First-principles data

HSE run on Mg2RhAl3 (R-3m), Ru dopant on a Rh site, 1 in every 4 substituted finished: substitution energy = 0.70 eV
LDA run on ordered Ge0.25Si0.75 (Pmmn), (001) surface plane, 10.9 Å layer with hydrogen surface passivation finished: computed band gap = 1.17 eV